At the r2SCAN level, monoclinic intermetallic Cs$_3$LiAg$_2$Bi$_2$ (space group #12) shows a magnetic moment per atom of 0.00 μB per atom.

According to r2SCAN+rVV10, monoclinic La$_2$SnO$_4$ (lanthanum tin oxide) (space group #4) has a magnetic moment per atom of 0.00 μB per atom.

At the r2SCAN level, NaLaRu4As4 (space group P4/mmm) shows a magnetic moment per atom of 0.00 μB per atom.

According to r2SCAN+rVV10, zincblende thallium antimonide has a magnetic moment per atom of 0.00 μB per atom.

According to r2SCAN, orthorhombic Ru$_3$B$_4$ (ruthenium boride) (space group #71) has a magnetic moment per atom of 0.00 μB per atom.

According to r2SCAN+U, triclinic ZnNiFeGaO$_5$ (space group #2) has a magnetic moment per atom of 0.00 μB per atom.

According to r2SCAN, monoclinic FeGeTe (space group #12) has a magnetic moment per atom of 0.00 μB per atom.

According to r2SCAN, Ti6C2N (space group P42/mnm) has a magnetic moment per atom of 0.00 μB per atom.

At the r2SCAN level, monoclinic NaAuHfO$_3$ (sodium gold hafnium oxide) (space group #15) shows a magnetic moment per atom of 0.00 μB per atom.

According to r2SCAN, trigonal MgZnScAlS$_5$ (space group #156) has a magnetic moment per atom of 0.00 μB per atom.

According to r2SCAN+rVV10, triclinic RhTiS$_3$ (rhodium titanium sulfide) (space group #1) has a magnetic moment per atom of 0.00 μB per atom.

According to r2SCAN+U, hexagonal CoAl$_2$TiO$_6$ (cobalt aluminum titanium oxide) (space group #186) has a magnetic moment per atom of 0.00 μB per atom.